Calculated properties

[LDA] GeSiTi [#12]: density of electronic states g(E) within roughly 0.2 eV on either side of the Fermi level = 0.540 states/eV per atom
[r²SCAN+SOC] MoNNb [#129]: density of electronic states g(E) within roughly 0.2 eV on either side of the Fermi level = 0.293 states/eV per atom
[AM05+SOC] Bi2Cd2Ra [#164]: density of electronic states g(E) within roughly 0.2 eV on either side of the Fermi level = 0.090 states/eV per atom
[MS-B86bl] V2CGe [P63/mmc], at 9 GPa: density of electronic states g(E) within roughly 0.2 eV on either side of the Fermi level = 0.550 states/eV per atom